DFT results

In3SbTe2 (indium antimony telluride) (#71) (under 0.5 GPa) was studied in HSE06 hybrid DFT (remark: without LO-TO splitting), where its highest zone-center phonon frequency equals 131 cm⁻¹.

NbVCN (#109) was studied in SevenNet-l3i5 (machine-learned potential), where its shear modulus (Hill average) equals 111.0 GPa, its Young's modulus (Hill average) equals 294.1 GPa, its elastic constant C11 equals 631.8 GPa, its elastic constant C12 equals 151.6 GPa, its elastic constant C13 equals 146.5 GPa and its elastic constant C33 equals 408.0 GPa.